With PBEsol+DMFT, we obtain for a neutral native iodine interstitial (Iᵢ) in Cs₂LiCrI₆ [P3̄m1] (simulation box of 30 atoms) a largest lasting moment of a d shell in the paramagnet of 3.504 μB and a largest instantaneous moment of a d shell of 3.674 μB.
Calculations on the (100) surface of In₆P₅As [C2] (t_film = 6.3 Å) with LDA yield an electron affinity of 4.80 eV.